Crystal, Symmetry, Theory, Remark, "E_mix (ref. Cu2VS4 and Cu2VTe4, both P-42m) [meV per atom]"
Cu2VTeS3, Cm, optB88-vdW, doubtful: it includes the strain energy of another functional's geometry, -16.13